DFT results

[r²SCAN, against HSE06's band edges] L-LiTa3O8, Tc replacing Ta: donor energy level below the bottom of the conduction band = 2.83 eV, acceptor level above the VBM = 2.56 eV, trap depth of the deepest defect level, relative to the nearest band edge = 2.56 eV
[r²SCAN, against HSE06's band edges] rhombohedral Y3BiO6 (R-3), Hg replacing Bi: donor energy level below the bottom of the conduction band = 3.07 eV, acceptor level above the VBM = 0.77 eV, trap depth of the deepest defect level, relative to the nearest band edge = 0.77 eV
[a hydrogen-like model (on r²SCAN+rVV10's band mass)] rhombohedral HgCdTeS (R3m), Cu interstitial (remark: a hydrogen-like estimate): donor energy level below the bottom of the conduction band = 0.01 eV, trap depth of the deepest defect level, relative to the nearest band edge = 0.01 eV
[a hydrogen-like model (on r²SCAN's band mass)] orthorhombic SnGeO4 (Cmmm), K interstitial (remark: a hydrogen-like estimate): donor energy level below the bottom of the conduction band = 0.02 eV, trap depth of the deepest defect level, relative to the nearest band edge = 0.02 eV
[r²SCAN, against HSE06's band edges] monoclinic GaAl3N4 (Pm), Pt replacing Ga: donor energy level below the bottom of the conduction band = 3.23 eV, acceptor level above the VBM = 2.91 eV, trap depth of the deepest defect level, relative to the nearest band edge = 2.02 eV
[a hydrogen-like model (on r²SCAN's band mass)] hexagonal Mg8ZnN6 (P63/mcm), Tl replacing Zn (remark: a hydrogen-like estimate): donor energy level below the bottom of the conduction band = 0.02 eV, trap depth of the deepest defect level, relative to the nearest band edge = 0.02 eV
[r²SCAN+rVV10, against HSE06's band edges] tetragonal AgCd2AlTe4 (I-42m), Ca replacing Al: donor energy level below the bottom of the conduction band = 1.48 eV, acceptor level above the VBM = 0.34 eV, trap depth of the deepest defect level, relative to the nearest band edge = 0.34 eV
[r²SCAN, against HSE06's band edges] orthorhombic CaLu2O4 (Pnma), Co interstitial: donor energy level below the bottom of the conduction band = 1.37 eV, acceptor level above the VBM = 4.43 eV, trap depth of the deepest defect level, relative to the nearest band edge = 2.44 eV